Simulation summary

HSE06-D3(BJ)//r²SCAN+rVV10 gives the etch step (*Ge)2(*GeCl)SiCl + Cl(g) → (*Ge)2SiCl2 + *GeCl• (Cl• breaking the Si-Ge dimer bond, from the Si side) on Si0.5Ge0.5(100)-(2×1), with one Cl on each dimer atom (at a site where one Si atom starts bonded to Cl at 2.04, Ge at 2.38, Ge at 2.39, Ge at 2.46 Å, 1.22 nm² cell) (remark: this method missed its lab check on barriers; its electronic state is in doubt; one random arrangement of the alloy; semilocal DFT tends to lower or remove radicals' barriers) an activation barrier relative to the initial state of -0.02 eV and a reverse activation barrier, Ea,rev of 0.46 eV.
HSE06 gives the (Al_{Hf} + H_{i}) complex in HfO2 (hafnia) in Pca2_1 (charge -1, spin 1/2, about C1 symmetry, nucleus: O with 1 H at 0.98 Å, 1 Al at 1.95 Å and 2 Hf at 2.37 to 2.40 Å, 2.37 Å from the atom with the most spin) (remark: this charge is never the stable one; the electron may be partly the host's own) a net p-electron spin within the atom's projector augmented-wave sphere of 0.003 electrons.